Calculated properties

Calculations on a Zn atom (neighbours O at 1.90, 1.94 and 2.09 Å; H at 1.68 Å; nearest metal Zn at 3.04 Å; 1.68 Å from the defect) at an O vacancy holding one H (charge +1; as H on metal; the missing O was bonded to 1 Ga and 3 Zn; nearest metals Zn at 1.7 Å, Zn at 2.3 Å, Zn at 2.5 Å, Zn at 2.6 Å and Ga at 3.3 Å) in amorphous ternary oxide containing gallium and zinc in a mole ratio of 1 to 2 with r2SCAN ΔSCF (remark: not checked against measurements; a learned potential made the glass; includes a lasting rearrangement of the glass; without the cell's charged background, about 0.2 eV higher per unit of positive charge) yield a ΔBE(Zn 2p) relative to the Zn mean in the defect-free film of -0.03 eV.
Calculations on a Zn atom (bonded to 4 O at 1.91 to 2.15 Å; 2.1 Å from the defect's centre; 0.1 Å into the amorphous Al2O3 from the interface) at an O vacancy (charge +2; 1.0 Å into the amorphous InGaZn4O7 from the interface) in a stack of amorphous Al2O3 on amorphous InGaZn4O7 with HSE06 ΔSCF (remark: atoms' shifts narrowly missed their lab check; one small model of the interface; includes a wider rearrangement of the stack) yield an EB(Zn 2p, with defect) − EB(Zn 2p, same atom without defect) of 1.09 eV.
With r2SCAN ΔSCF, we obtain for Zn at the Cu position complexed with Zn at the Cu position (ZnCu–ZnCu) in cuprous oxide [No. 224] (charge 0, atom: Zn with 2 O at 1.96 Å and 1 Zn at 2.34 Å, part of the defect) (remark: such values missed their lab check, which had only other elements; less sure, as charge may have moved towards the hole) a Zn 2p BE shift referenced to the zinc-on-copper defect with charge +1 of -1.46 eV and a core-hole screening contribution to the Zn 2p binding-energy shift with respect to substitutional Zn_Cu with charge +1 of 0.10 eV.
With LAK ΔSCF on r2SCAN geometries, we obtain for a Zn atom (with a share of the trapped electrons; neighbours O at 1.96, 1.99 and 2.08 Å; nearest metal Zn at 2.48 Å; 1.87 Å from the defect) at an O vacancy (charge 0; the missing O was bonded to 4 Zn; nearest metals Zn at 1.5 Å, Zn at 1.5 Å, Zn at 1.9 Å, Zn at 2.4 Å and Zn at 3.4 Å) in amorphous ternary oxide containing gallium and zinc in a mole ratio of 1 to 5 (remark: not checked against measurements; a learned potential made the glass) a ΔBE(Zn 2p) relative to the Zn mean in the defect-free film of 0.33 eV.
With r2SCAN ΔSCF, we obtain for a Zn atom (with a share of the trapped electrons; neighbours O at 1.94, 1.97 and 2.01 Å; nearest metal In at 2.50 Å; 3.86 Å from the defect) at interstitial H (charge -1; as a hydroxyl; nearest metals Zn at 2.5 Å, Zn at 2.6 Å, Zn at 2.6 Å, Zn at 2.7 Å and In at 2.7 Å) in amorphous ternary oxide containing indium and zinc in a mole ratio of 1 to 5 (remark: not checked against measurements; a learned potential made the glass; it may ionize in a larger cell; metals trap two of the electrons, and in HSE06 such forms are almost never as stable as charge +1; includes a lasting rearrangement of the glass; without the cell's charged background, about 0.2 eV higher per unit of positive charge) a ΔBE(Zn 2p) relative to the Zn mean in the defect-free film of -0.13 eV.
Calculations on a Zn atom (neighbours O at 1.84, 1.92 and 1.93 Å; nearest metal Zn at 2.79 Å; 2.15 Å from the defect) at an O vacancy (charge +2; the missing O was bonded to 2 In and 2 Zn; nearest metals Zn at 2.2 Å, In at 2.5 Å, Zn at 2.6 Å, In at 2.6 Å and Zn at 3.3 Å) in amorphous ternary oxide containing indium and zinc in a mole ratio of 1 to 2 with LAK ΔSCF on r2SCAN geometries (remark: not checked against measurements; a learned potential made the glass; without the cell's charged background, about 0.2 eV higher per unit of positive charge) yield a ΔBE(Zn 2p) relative to the Zn mean in the defect-free film of 0.86 eV.
Calculations on a Zn atom (with a share of the trapped electrons; neighbours O at 1.94, 2.04 and 2.06 Å; nearest metal Zn at 2.44 Å; 4.71 Å from the defect) at interstitial H (charge -1; as a hydroxyl; nearest metals Zn at 2.6 Å, In at 2.6 Å, In at 2.9 Å, In at 2.9 Å and In at 3.0 Å) in a-In–Ga–Zn–O with cation ratio In:Ga:Zn = 2:1:2 with LAK ΔSCF on r2SCAN geometries (remark: not checked against measurements; a learned potential made the glass; it may ionize in a larger cell; metals trap two of the electrons, and in HSE06 such forms are almost never as stable as charge +1; without the cell's charged background, about 0.2 eV higher per unit of positive charge) yield a ΔBE(Zn 2p) relative to the Zn mean in the defect-free film of -0.64 eV.
Calculations on a Zn atom (neighbours O at 1.96, 2.04 and 2.35 Å; H at 1.60 Å; nearest metal Ga at 2.64 Å; 1.6 Å from the defect) at an O vacancy with one H 2.2 Å away (charge -1; as H on metal; the missing O was bonded to 1 Ga and 3 Zn; the metals nearest to the vacant site are Ga at 1.5 Å, Zn at 1.7 Å, Zn at 1.8 Å, Zn at 2.0 Å and Ga at 3.3 Å) in amorphous ternary oxide containing gallium and zinc in a mole ratio of 1 to 1 with HSE06 ΔSCF on r2SCAN geometries (remark: not checked against measurements; a learned potential made the glass; metals trap two of the electrons; without the cell's charged background, about 0.2 eV higher per unit of positive charge) yield a ΔBE(Zn 2p) relative to the Zn mean in the defect-free film of 0.53 eV.
With LAK ΔSCF on r2SCAN geometries, we obtain for a Zn atom (neighbours O at 1.86, 1.89 and 1.96 Å; nearest metal Ga at 2.94 Å; 2.38 Å from the defect) at an O vacancy (charge +2; the missing O was bonded to 1 In and 2 Zn; nearest metals Zn at 2.0 Å, Zn at 2.4 Å, In at 2.7 Å, Ga at 3.1 Å and Ga at 3.5 Å) in amorphous In-Ga-Zn oxide (In:Ga:Zn = 1:1:2) (remark: not checked against measurements; a learned potential made the glass; without the cell's charged background, about 0.2 eV higher per unit of positive charge) a ΔBE(Zn 2p) relative to the Zn mean in the defect-free film of 0.95 eV.
Calculations on a Zn atom (neighbours O at 1.99, 2.06, 2.08, 2.10 and 2.27 Å; nearest metal In at 2.82 Å) in amorphous ternary oxide containing indium and zinc in a mole ratio of 2 to 1 (quenched structure 4, no defects) with HSE06 ΔSCF on r2SCAN geometries (remark: not checked against measurements; a learned potential made the glass) yield a ΔBE(Zn 2p) relative to the Zn mean in the defect-free film of -0.11 eV.
Calculations on a Zn atom (neighbours O at 1.94, 2.00 and 2.01 Å; H at 1.57 Å; nearest metal Zn at 2.85 Å; 1.57 Å from the defect) at an O vacancy with one H 3.6 Å away (charge -1; as H on metal; the missing O was bonded to 2 In and 2 Zn; the metals nearest to the vacant site are In at 1.8 Å, In at 2.1 Å, Zn at 2.3 Å, Zn at 2.4 Å and In at 3.5 Å) in a-In–Ga–Zn–O with cation ratio In:Ga:Zn = 1:1:4 with LAK ΔSCF on r2SCAN geometries (remark: not checked against measurements; a learned potential made the glass; it may ionize in a larger cell; metals trap two of the electrons, and in HSE06 such forms are almost never as stable as charge +1; without the cell's charged background, about 0.2 eV higher per unit of positive charge) yield a ΔBE(Zn 2p) relative to the Zn mean in the defect-free film of 0.02 eV.
Calculations on a Zn atom (with a share of the trapped electrons; neighbours O at 1.97, 2.08 and 2.12 Å; nearest metal In at 2.59 Å; 4.32 Å from the defect) at interstitial H (charge -1; as a hydroxyl; nearest metals Zn at 2.4 Å, Zn at 2.4 Å, Ga at 2.6 Å, In at 2.7 Å and Ga at 3.0 Å) in a-In–Ga–Zn–O with cation ratio In:Ga:Zn = 1:3:6 with HSE06 ΔSCF on r2SCAN geometries (remark: not checked against measurements; a learned potential made the glass; metals trap two of the electrons, and in HSE06 such forms are almost never as stable as charge +1; includes a lasting rearrangement of the glass; without the cell's charged background, about 0.2 eV higher per unit of positive charge) yield a ΔBE(Zn 2p) relative to the Zn mean in the defect-free film of -0.19 eV.
With LAK ΔSCF on r2SCAN geometries, we obtain for a metal with a share of the trapped electrons at interstitial H (charge -1; with two electrons trapped on metals) in amorphous ternary oxide containing indium and zinc in a mole ratio of 1 to 3 (remark: not checked against measurements; a learned potential made the glass; without the cell's charged background, about 0.2 eV higher per unit of positive charge; most sites may ionize in a larger cell; some sites include a lasting rearrangement of the glass; most sites are probably less stable than at charge +1) an avg. ΔBE(Zn 2p) (20 Zn sites, vs. mean Zn BE of the defect-free film) of -0.19 eV, a lowest shift in Zn 2p core-electron binding energy (ΔCEBE) among 20 zinc sites, measured from the zinc mean in the defect-free film of -0.75 eV and a Zn 2p core-level shift (CLS) from the mean Zn 2p BE of the defect-free film, maximum across the 20 sites that are Zn of 0.38 eV.
With HSE06 ΔSCF on r2SCAN geometries, we obtain for a Zn atom (neighbours O at 1.92 and 1.94 Å; H at 1.53 Å; nearest metal Zn at 2.87 Å; 1.53 Å from the defect) at an O vacancy with one H 3.0 Å away (charge -1; as H on metal; the missing O was bonded to 2 In and 1 Zn; the metals nearest to the vacant site are In at 1.4 Å, In at 2.4 Å, Zn at 2.6 Å, Ga at 3.1 Å and In at 3.7 Å) in underdense amorphous InGaZnO4 of density 4.75 g/cm³ (remark: not checked against measurements; a learned potential made the glass; metals trap two of the electrons, and in HSE06 such forms are almost never as stable as charge +1; without the cell's charged background, about 0.2 eV higher per unit of positive charge) a ΔBE(Zn 2p) relative to the Zn mean in the defect-free film of -0.84 eV.
With HSE06 ΔSCF on r2SCAN geometries, we obtain for a Zn atom (neighbours O at 1.90, 1.97, 1.98 and 2.00 Å; nearest metal Zn at 2.68 Å) in a-In–Ga–Zn–O with cation ratio In:Ga:Zn = 5:1:3 (quenched structure 6, no defects) (remark: not checked against measurements; a learned potential made the glass) a ΔBE(Zn 2p) relative to the Zn mean in the defect-free film of -0.02 eV.
With HSE06 ΔSCF on r2SCAN geometries, we obtain for the metal atom (of those within 4 Å) whose 1s level changes most at an O vacancy (charge +2) in amorphous In-Ga-Zn oxide (In:Ga:Zn = 2:1:1) (remark: not checked against measurements; a learned potential made the glass; without the cell's charged background, about 0.2 eV higher per unit of positive charge; some sites aren't minima in HSE06; most sites include a lasting rearrangement of the glass) an avg. ΔBE(Zn 2p) (12 Zn sites, vs. mean Zn BE of the defect-free film) of 0.36 eV, a lowest shift in Zn 2p core-electron binding energy (ΔCEBE) among 12 zinc sites, measured from the zinc mean in the defect-free film of -0.13 eV, a Zn 2p core-level shift (CLS) from the mean Zn 2p BE of the defect-free film, maximum across the 12 sites that are Zn of 1.06 eV, an avg. ΔBE(Zn 2p) (3 sites bonded to 3 O, vs. mean Zn BE of the defect-free film) of 0.73 eV and an avg. ΔBE(Zn 2p) (8 sites bonded to 4 O, vs. mean Zn BE of the defect-free film) of 0.24 eV.
With HSE06 ΔSCF on r2SCAN geometries, we obtain for a Zn atom (neighbours O at 1.92, 1.92 and 1.96 Å; H at 1.62 Å; nearest metal Ga at 2.85 Å; 1.62 Å from the defect) at interstitial H (charge -1; as H on metal; nearest metals Zn at 1.6 Å, Ga at 1.8 Å, Ga at 2.7 Å, Ga at 2.8 Å and Ga at 2.8 Å) in amorphous ternary oxide containing gallium and zinc in a mole ratio of 5 to 1 (remark: not checked against measurements; a learned potential made the glass; usually not the lowest form at this charge; without the cell's charged background, about 0.2 eV higher per unit of positive charge) a ΔBE(Zn 2p) relative to the Zn mean in the defect-free film of 0.14 eV.
Calculations on a Zn atom (neighbours O at 1.85, 1.90 and 2.00 Å; nearest metal Zn at 2.82 Å; 2.08 Å from the defect) at an O vacancy (charge +2; the missing O was bonded to 2 Ga and 1 Zn; nearest metals Zn at 2.1 Å, Ga at 2.3 Å, Ga at 2.9 Å, Ga at 3.0 Å and Zn at 3.7 Å) in a-In–Ga–Zn–O with cation ratio In:Ga:Zn = 1:2:1 with r2SCAN ΔSCF (remark: not checked against measurements; a learned potential made the glass; without the cell's charged background, about 0.2 eV higher per unit of positive charge) yield a ΔBE(Zn 2p) relative to the Zn mean in the defect-free film of 0.83 eV.
Calculations on a metal with a share of the trapped electrons at an O vacancy holding one H (charge -1; with two electrons trapped on metals) in amorphous ternary oxide containing gallium and zinc in a mole ratio of 2 to 1 with LAK ΔSCF on r2SCAN geometries (remark: not checked against measurements; a learned potential made the glass; without the cell's charged background, about 0.2 eV higher per unit of positive charge; some sites may ionize in a larger cell; some sites include a lasting rearrangement of the glass) yield an avg. ΔBE(Zn 2p) (11 Zn sites, vs. mean Zn BE of the defect-free film) of -0.12 eV, a lowest shift in Zn 2p core-electron binding energy (ΔCEBE) among 11 zinc sites, measured from the zinc mean in the defect-free film of -0.67 eV and a Zn 2p core-level shift (CLS) from the mean Zn 2p BE of the defect-free film, maximum across the 11 sites that are Zn of 0.30 eV.
With r2SCAN ΔSCF, we obtain for the nearest metal to an H on metal at interstitial H (charge -1) in a-In–Ga–Zn–O with cation ratio In:Ga:Zn = 4:2:3 (remark: not checked against measurements; a learned potential made the glass; without the cell's charged background, about 0.2 eV higher per unit of positive charge; some sites include a lasting rearrangement of the glass; most sites probably have a lower form) a lowest shift in Zn 2p core-electron binding energy (ΔCEBE) among 8 zinc sites, measured from the zinc mean in the defect-free film of -0.35 eV, a Zn 2p core-level shift (CLS) from the mean Zn 2p BE of the defect-free film, maximum across the 8 sites that are Zn of 0.15 eV and an average Zn 2p binding energy of the 5 sites bonded to 3 O and 1 H minus the average for Zn in the defect-free film of 0.09 eV.
With LAK ΔSCF on r2SCAN geometries, we obtain for a Zn atom (neighbours O at 1.92, 2.02 and 2.04 Å; H at 1.63 Å; nearest metal Zn at 2.91 Å; 1.63 Å from the defect) at interstitial H (charge -1; as H on metal; nearest metals Zn at 1.6 Å, Zn at 1.9 Å, In at 2.0 Å, Zn at 2.2 Å and In at 3.4 Å) in a-In–Ga–Zn–O with cation ratio In:Ga:Zn = 5:1:6 (remark: not checked against measurements; a learned potential made the glass; usually not the lowest form at this charge; without the cell's charged background, about 0.2 eV higher per unit of positive charge) a ΔBE(Zn 2p) relative to the Zn mean in the defect-free film of 0.50 eV.
With r2SCAN ΔSCF, we obtain for Na at the Zn position complexed with a S-site vacancy (NaZn–VS) in zinc-blende ZnS [No. 216] (charge -1, atom: Zn with 3 S at 2.36 to 2.45 Å, 2 Zn at 3.00 Å and 1 Na at 3.15 Å, 1.9 Å from the defect) (remark: such values missed their lab check, which had only other elements) a change in zinc 2p binding energy from its perfect-crystal value of -0.25 eV, an initial-state component of the zinc 2p XPS chemical shift, referenced to the defect-free host of -0.09 eV and a screening contribution to the Zn 2p binding-energy shift with respect to the pristine crystal of -0.16 eV.
With r2SCAN ΔSCF, we obtain for a Zn atom (neighbours O at 1.98, 2.16, 2.17, 2.25 and 2.37 Å; H at 1.74 Å; nearest metal Zn at 2.48 Å; 1.74 Å from the defect) at an O vacancy holding one H (charge +1; as H on metal; the missing O was bonded to 1 In, 1 Ga and 2 Zn; nearest metals Zn at 1.8 Å, Zn at 1.9 Å, In at 2.2 Å, Ga at 2.3 Å and Zn at 3.4 Å) in a-In–Ga–Zn–O with cation ratio In:Ga:Zn = 2:1:3 (remark: not checked against measurements; a learned potential made the glass; without the cell's charged background, about 0.2 eV higher per unit of positive charge) a ΔBE(Zn 2p) relative to the Zn mean in the defect-free film of 0.14 eV.
With r2SCAN ΔSCF, we obtain for a Zn atom (neighbours O at 1.95, 1.95 and 2.08 Å; H at 1.61 Å; nearest metal Zn at 2.72 Å; 1.61 Å from the defect) at interstitial H (charge -1; as H on metal; nearest metals Zn at 1.6 Å, Zn at 1.6 Å, In at 2.9 Å, In at 2.9 Å and In at 3.2 Å) in amorphous ternary oxide containing indium and zinc in a mole ratio of 1 to 1 (remark: not checked against measurements; a learned potential made the glass; usually not the lowest form at this charge; includes a lasting rearrangement of the glass; without the cell's charged background, about 0.2 eV higher per unit of positive charge) a ΔBE(Zn 2p) relative to the Zn mean in the defect-free film of 0.13 eV.